Calculations on a sheet of In2Ga4Se3Te2S with WC (remark: doubtful: it includes the strain energy of another functional's geometry) yield a mixing energy relative to isostructural In6Se3Te2S and Ga6Se3Te2S sheets of 5.719 meV/atom.

Calculations on a free-standing 2D crystal of GaIn5SSe3Te2 with revPBE (remark: doubtful: it includes the strain energy of another functional's geometry) yield a mixing energy relative to isostructural In6Se3Te2S and Ga6Se3Te2S sheets of 1.546 meV/atom.